Calculated properties

an O vacancy near the interface of amorphous SiO2 on monolayer MoS2, 4.5 Å into the amorphous SiO2 from interface 1, total charge 0, reaction: Si-Si + H2O → Si-OH + H-Si / HSE06+D3(BJ) (remark: one path at one site in one model; may include a change elsewhere in the stack; the reactants have a lower arrangement; not checked against measurements) / initial-state energy, EIS, with the lone neutral site and H2O in the gas phase as the energy zero: -0.60 eV
β polymorph of Si3N4 with 6.0 OH and 6.0 NH per nm² on its (0001) facet, one impact of a neutral 50 eV Ar atom, incident along the normal, on a line that passes 1.51 Å from H 1.1 Å above the top and 0.44 Å from H 0.5 Å above the top, slab at 0 K, depths below the host's highest atom, negative above it / r2SCAN molecular dynamics (remark: one trajectory, not a mean) / projectile kinetic energy at 34.1 fs: 7.81 eV / projectile kinetic energy at 68 fs: 2.01 eV / projectile kinetic energy at 101.6 fs: 4.26 eV / projectile kinetic energy at 138.4 fs: 5.99 eV / projectile kinetic energy at 161.6 fs: 6.05 eV
anatase TiO2 [I4_1/amd, no. 141], Co_Ti center, charge +2, spin 3/2, about C1 symmetry, nucleus: O with 1 Co at 1.78 Å and 2 Ti at 2.20 to 2.38 Å, 1.78 Å from the atom with the most spin / HSE06 (remark: a lower, rearranged state exists) / isotropic hyperfine parameter a for ¹⁷O: -21.6 MHz / anisotropic ¹⁷O hyperfine coupling constant b (A∥ = a + 2b): -40.6 MHz / eQV_zz/h at the ¹⁷O nucleus: -11.5 MHz / EFG asymmetry (Vxx − Vyy)/Vzz: 0.89 / Voronoi spin population of the atom: 0.900 electrons / l = 0 projected spin population in the atom's PAW sphere: 0.014 electrons
hydroxylated m-HfO2(-111) (2.3 terminal OH and 2.3 μ-OH per nm²), band of the antisymmetric deformation of CH3 bonded to C (4 modes per cell) at the reacting site after the step O-H* + AlEt3 → O-AlEt2* + C2H6, 1.3 nm² cell / PBEsol (remark: not checked against measurements; the product may have lower forms; rough, from few k-points) / in-plane infrared intensity Ix + Iy per cell: 18 km/mol
free-standing rutile (P42/mnm) TiO2(110) slab with 6 cation layers, 2×1 cell, bare, doped with 2 In for Ti and 1 O vacancy per 38 Å² cell, dopants in the outermost cation layer / PBEsol on r2SCAN+rVV10 geometries (remark: not checked against measurements) / solution energy (taking up bixbyite In2O3 and giving off rutile TiO2): 0.845 eV per In / vacuum-level step change ΔΔE_vac (doped minus undoped, dopant side minus opposite side): -0.43 eV
W [Pm-3n, no. 223], Cl trapped at a vacancy, the lowest of the inequivalent W sites, Cl next to 8 W, including the vacancy's formation, Cl taken from HCl with release of H2 / r2SCAN+rVV10 on rescaled r2SCAN geometries (remark: not checked against measurements) / heat of solution without zero-point correction: 5.36 eV / E_sol incl. r2SCAN ZPE: 5.36 eV
BN [F-43m, no. 216], B_N center, charge +3, spin 1/2, about C1 symmetry, nucleus: B with 4 N at 1.53 to 1.61 Å, 2.32 Å from the atom with the most spin / HSE06 (remark: this charge is never the stable one) / e²qQ/h for ¹¹B: 1.18 MHz / EFG asymmetry (Vxx − Vyy)/Vzz: 0.58 / Voronoi spin population of the atom: 0.011 electrons / l = 0 projected spin population in the atom's PAW sphere: 0.003 electrons / local p-channel spin population (PAW-sphere projection): 0.006 electrons
Sb-doped ZnSe (F-43m, 6.9×10²⁰ cm⁻³, 3.12% of Se sites substituted), periodic array of neutral dopants, at the undoped r2SCAN lattice, site symmetry -43m, no spin-orbit coupling / LAK on r2SCAN geometries (remark: not checked against measurements; another form is close in energy, and other methods may prefer it; its carriers are neither clearly free nor bound; the valence band edge is ill-defined) / energy shift on doping of the lowest component of the split valence band maximum in the majority-spin channel: -0.272 eV / spectral weight carried by the lowest level split from the top of the valence band, for majority spin: 41 % / shift due to doping of the second-lowest majority-spin level arising from the splitting of the valence band maximum (VBM): 0.328 eV / majority-spin spectral weight carried by the second-lowest level arising from the splitting of the valence band maximum (VBM): 57 %
Ta diffusion along the Σ5(210)[001] symmetric tilt GB in bcc Mo / RPBE (remark: the same calculation in r2SCAN missed its lab check) / Em^[001] (Ta interstitial/interstitialcy): 1.34 eV
amorphous SiO2 with one OH group to six Si (modelled as Si36O75H6), reaction Si-O + HBr → Si-Br + H-O of one molecule with one Si-O bond, at one 1.64 Å bond picked for a low transition state, with the attacked Si bonded to 4 O, and the leaving O to 2 Si at an angle of 125° to the bond / transition-state theory on r2SCAN+rVV10 (remark: not checked against measurements; the glass is a bond-switching model; the highest of 2 saddles; rough, as the saddle's unstable mode wasn't resolved; a higher saddle may lie on the way; no tunnelling or back reaction) / log10 of the attempt frequency in s⁻¹ at 25 °C, including the zero-point energy factor: 9.7 / log10 of the first-order rate constant in s⁻¹ at 400 °C for a molecule adjacent to the bond: 2.0 / common logarithm of the rate per bond in s⁻¹ at sorption equilibrium with 1 bar of gas at 400 °C: -1.1 / log10 of the attempt frequency in s⁻¹ at 400 °C, including the zero-point energy factor: 10.4 / log10 of the first-order rate constant in s⁻¹ at 900 °C for a molecule adjacent to the bond: 5.8 / common logarithm of the rate per bond in s⁻¹ at sorption equilibrium with 1 bar of gas at 900 °C: 1.4
reaction SiCl* + H* → HCl* + Si* on Ni-terminated δ-Ni2Si(100) (axes b < a < c) precovered with 15.3 Si per nm², 1.05 nm² cell / harmonic transition-state theory on optB88-vdW//rev-vdW-DF2 (remark: the same calculation in rev-vdW-DF2 missed its lab check on clean surfaces' barriers; the surface itself rearranges; the barrier may be too high, as the path starts above the reactants' lowest state) / log10 of the forward rate constant in s⁻¹ at 200 °C, per site at unit coverages: -5.2 / log10 of the forward rate constant in s⁻¹ at 300 °C, per site at unit coverages: -1.9 / log10 of the forward rate constant in s⁻¹ at 400 °C, per site at unit coverages: 0.4
amorphous Ga-Zn mixed oxide with a molar Ga-to-Zn ratio of 1:1, Zn atom (bonded to 4 O; to 3 O without the defect; 2.95 Å from the defect) at an O vacancy holding one H (charge +1; as H on metal; the missing O was bonded to 2 Ga and 1 Zn; nearest metals Ga at 1.8 Å, Ga at 2.7 Å, Zn at 3.0 Å, Zn at 3.5 Å and Ga at 3.6 Å) / r2SCAN (remark: not checked against measurements; a learned potential made the glass; without the cell's charged background, about 0.2 eV higher per unit of positive charge; with the core hole its sign may differ) / initial-state Zn 1s core-level shift (CLS) from the mean Zn binding energy in the defect-free film: 0.64 eV / initial-state Zn 1s core-level binding energy shift relative to the same atom in the defect-free structure: -0.05 eV
self-trapped holes (a peroxide at charge +2) in amorphous InGaZnO4 (cooled at 3 K/ps), on atoms within a few Å of an O site at the top of the valence band, originally bonded to Ga at 1.86 Å, Zn at 2.01 Å, Ga at 2.08 Å, Zn at 2.16 Å / HSE06 (remark: a learned potential made the glass; not checked against measurements, and a related check on crystals missed; a single hole may be bound too weakly; one site in one model; includes a lasting rearrangement of the glass) / Ec − ε(2+/+): 1.19 eV / ε(2+/+) − Ev: 1.37 eV
InAlP2 (P-4m2) with Ge on 3.12% of the Al sites (3.4×10²⁰ cm⁻³), ordered alloy, periodic array of neutral dopants, at the undoped r2SCAN lattice, no spin-orbit coupling / LAK on r2SCAN geometries (remark: not checked against measurements) / calculated mean energy of the minority-spin Ge s level in the gap (above the valence band edge): 2.23 eV / calculated bottom of the minority-spin Ge s level in the gap (above the valence band edge): 2.01 eV / calculated top of the minority-spin Ge s level in the gap (above the valence band edge): 2.30 eV / filling of the minority-spin Ge s level in the gap: 1 % / share on Ge of the minority-spin Ge s level in the gap: 28 %
bilayer of HfSSe (S-Hf-Se from the bottom) on GaSe in AbbA AbC stacking, sites lettered from the bottom, anions in capitals, strained to a common lattice / HSE06-D3(BJ) on r2SCAN+rVV10 geometries (remark: not checked against measurements) / dipole potential step (upper vacuum relative to lower vacuum): -116.6 mV
Q³ α-cristobalite SiO2(101) surface (4.9 SiOH nm⁻²), band of the C-C stretch of CH bonded to two C and Hf (the higher in wavenumber of 2 such; 4 modes per cell) at the reacting site after the step O-H* + HfCp2Me2 → O-Hf(C5H5)2Me* + CH4, 1.6 nm² cell / rev-vdW-DF2 (remark: not checked against measurements; the product may have lower forms) / IR intensity per cell from the dynamic dipole normal to the surface: 0.9 km/mol
β-Ga2O3 (C2/m) with Pb on 4.17% of the Ga sites (1.6×10²¹ cm⁻³), periodic array of neutral dopants, site beside 6 O, at the undoped r2SCAN lattice, site symmetry m, no spin-orbit coupling / TASK on r2SCAN geometries (remark: not checked against measurements; another form is close in energy, and other methods may prefer it) / calculated mean energy of the majority-spin in-gap impurity band above the valence band maximum: 2.51 eV / calculated bottom of the majority-spin impurity band in the band gap, measured from the valence band maximum: 2.26 eV / calculated in-gap IB maximum, E_max − Ev (majority spin): 2.58 eV / occupied fraction of the impurity-derived majority-spin gap states: 100 % / Pb site-projected character of the majority-spin impurity band (IB) within the bandgap: 39 % / contribution from the neighbours of Pb to the impurity band in the band gap (majority spin): 50 %
gaseous BiCl3, name: bismuth trichloride / G0W0@ωB97X-D3(BJ)//ωB97X-D3(BJ) / vertical ionization energy from occupied level 1 (counted from the HOMO, degenerate levels as one): 11.0 eV
ethylcyclopentadienyl elimination from surface-bound Al(CH3CH(CH2)CH3)2(EtCp) to Al(CH3CH(CH2)CH3)2* + EtCp* on the Al/Ir-terminated (110) surface of IrAl / r2SCAN+rVV10//rev-vdW-DF2 (remark: the same calculation in rev-vdW-DF2 missed its lab check; an adsorbate's ring lies on the surface, and has nearly left its metal; no saddle was found on the path) / forward barrier on the proposed reaction coordinate, measured from the adsorbed reactant: 0.77 eV
clean Si(001)-2x1, reaction SnH4(g) → SnH3* + H* (dissociative adsorption) at the two atoms of one dimer (bare Ge and bare Ge), 2.36 nm² cell / HSE06-D3(BJ)//r2SCAN+rVV10 (remark: not checked against measurements) / pre-reaction adsorption energy, negative when bound: -0.84 eV
the reaction Cu(hfac)(vtms)(g) + 1/2 chd(g) → Cu(s) + Hhfac(g) + vtms(g) + 1/2 C6H6(g), Hhfac: hexafluoroacetylacetone (enol), chd: 1,3-cyclohexadiene, hfac: hexafluoroacetylacetonate, vtms: vinyltrimethylsilane, SiC5H12 / ωB97M-V with measured sublimation enthalpies (remark: this method missed its lab check) / 298 K reaction enthalpy: -0.14 eV
AlH2I adsorbate on Al/Cu-terminated η2-CuAl(001) slab (axes b < c < a) / detailed balance with unit sticking on RPBE//rev-vdW-DF2 (remark: the same calculation in rev-vdW-DF2 missed its lab check on binding energies) / log10 of the desorption rate constant in s⁻¹ at 200 °C: 0.3 / log10 of the desorption rate constant in s⁻¹ at 300 °C: 3.2 / log10 of the desorption rate constant in s⁻¹ at 400 °C: 5.2
α-Ga2O3 [R-3c, no. 167], Zn_i center, charge +2, no free-carrier scattering, averaged over directions / r2SCAN + T-matrix and Boltzmann transport (remark: this method missed its lab check on dopants that give free carriers; the defect's scattering is probably a little low) / phononic thermal conductivity at room temperature with 1 × 10¹⁷ defects per cubic centimeter: 16.3 W/(m K) / kL (300 K, defect conc. 1e18 cm⁻³): 16.3 W/(m K) / phonon contribution to the thermal conductivity at room temperature with 1 × 10¹⁹ defects per cm³: 15.9 W/(m K) / 300 K lattice thermal conductivity at a defect density of 1E20 cm-3: 13.2 W/(m K) / lattice thermal conductivity κL (300 K, 1e21 defects/cm³): 7.35 W/(m K)
the aqueous cleavage of the Si-O bond of Si(CH3)(OH)2-OSiH3 (a cluster model of a low-k organosilicate) by F⁻, 6 further explicit waters, etchant at 1 mol/L, associative path / ωB97M-V/SMD//B3LYP-D4 (remark: this method missed its lab check) / Gibbs free energy of the reactant complex relative to the separated reactants at 25 °C: 1.1 kJ mol⁻¹ / Gibbs free energy of the first transition state (Si-F bond formation) relative to the separated reactants at 25 °C: 35.4 kJ mol⁻¹ / free energy of the adduct intermediate relative to the isolated reactants at 25 °C: 33.2 kJ mol⁻¹ / G(TS2) − G(separated reactants) for the Si–O bond-breaking step at 25 °C: 57.3 kJ mol⁻¹ / ΔG(separated reactants → product complex) at 25 °C: 23.1 kJ mol⁻¹
monoclinic ZrO2 [P2_1/c, no. 14], W_Zr center, charge 0, spin 1, about C1 symmetry, nucleus: Zr with 7 O at 2.05 to 2.28 Å, 3.44 Å from the atom with the most spin / PBEsol on HSE06 geometries (remark: hardly checked against measurements for such a metal; the isotropic part is numerically unsure by about 3 MHz; the isotropic part lacks core polarization) / isotropic hyperfine parameter a for zirconium-91: -5.45 MHz
substitutional Sn on the Cu sublattice at the Σ5 (310)/[001] STGB in θ-CuAl2, most stable site, one solute atom per 0.91 nm² / r2SCAN / d_min(Sn-Cu) at the Sn solute: 2.43 Å / d_min(Sn-Al) at the Sn solute: 2.68 Å / q_Bader of the Sn solute: -1.01 e / Voronoi cell volume of the Sn solute: 16.9 Å³
hydroxylated α-Al2O3(0001) slab bearing 15.3 bridging OH per square nanometer of surface, band of the O-H stretch of hydrogen-bonded OH bonded to two Al (2 modes per cell) at the reacting site before the step O-H* + RuCp2 → O-Ru(C5H5)* + CpH, 1.4 nm² cell / rev-vdW-DF2 (remark: not checked against measurements) / IR intensity per cell from the dynamic dipole normal to the surface: 0.4 km/mol
amorphous In-Ga-Zn-O (In:Ga:Zn = 3:2:1), O atom (bonded to 1 In and 2 Ga; 3.92 Å from the defect) at an O vacancy holding two H (charge +2; as one H on metal and a hydroxyl; the missing O was bonded to 1 In, 1 Ga and 1 Zn; nearest metals Zn at 1.9 Å, Ga at 1.9 Å, In at 2.3 Å, Ga at 3.3 Å and In at 3.7 Å) / r2SCAN (remark: not checked against measurements; a learned potential made the glass; without the cell's charged background, about 0.2 eV higher per unit of positive charge; with the core hole its sign may differ) / initial-state O 1s core-level shift (CLS) from the mean O binding energy in the defect-free film: 0.30 eV / initial-state O 1s core-level binding energy shift relative to the same atom in the defect-free structure: -0.10 eV
Si–O bond scission of Si(OH)2–O by H3PO4 together with the H3O⁺ cation in water, cyclic Si(OH)2O(SiH2O) (cluster model for strained SiO2), 3 further explicit waters, etchant at 1 mol/L, its parts already together, associative path / ωB97M-V/SMD//B3LYP-D4 (remark: this method missed its lab check; the change with temperature is unreliable) / overall free-energy barrier ΔG‡ (80 °C, largest climb from the reactants or any earlier minimum): 44.9 kJ mol⁻¹ / log10 of the pseudo-first-order Eyring rate constant per bond in s⁻¹ at 80 °C and 1 mol/L preassociated etchant: 6.2 / overall free-energy barrier ΔG‡ (160 °C, largest climb from the reactants or any earlier minimum): 62.1 kJ mol⁻¹ / log10 of the pseudo-first-order Eyring rate constant per bond in s⁻¹ at 160 °C and 1 mol/L preassociated etchant: 5.5
cubic Y2O3 [Ia-3, no. 206], Cl_O center, net spin 1 μB at charge 0 and 2 μB at charge -1 / HISS / mass-weighted atomic displacement between the relaxed 0 and -1 charge states: 2.81 amu^½ Å / largest atom displacement on changing charge state, 0/-1: 0.15 Å
amorphous In-Zn mixed oxide with a molar In-to-Zn ratio of 1:1, O atom (bonded to 3 In and 1 Zn; 2.69 Å from the defect) at an O vacancy (charge 0; the missing O was bonded to 2 In and 2 Zn; nearest metals In at 1.7 Å, In at 2.0 Å, Zn at 2.1 Å, Zn at 2.5 Å and In at 3.6 Å) / r2SCAN (remark: such values missed their lab check; a learned potential made the glass) / oxygen-17 quadrupolar coupling C_Q: -1.69 MHz / electric-field-gradient (EFG) asymmetry η: 0.84
amorphous SiOCN with 11% H (modelled as Si40O40N18C10H14), reaction Si-O + CH3OH → Si-OCH3 + H-O of one molecule with one Si-O bond, at one 1.63 Å bond picked for a low transition state, with the attacked Si bonded to 4 O, and the leaving O to 2 Si at an angle of 156° to the bond / PBE0-D3(BJ) on r2SCAN+rVV10 geometries (remark: not checked against measurements; the glass is a bond-switching model) / energy of the pre-reaction complex relative to the gas-phase molecule and the bare glass: -0.80 eV